perovskite BaZrS3 / G0W0 from r2SCAN (with r2SCAN's spin-orbit coupling added) / smallest direct bandgap in single-shot GW (G₀W₀) with spin–orbit effects 1.90 eV / calculated direct QP gap minus fundamental QP gap (G_0W_0, SOC included) 0.00 eV
Ni2Pd2Pt (space group R-3m) / r2SCAN / bulk modulus B 196 GPa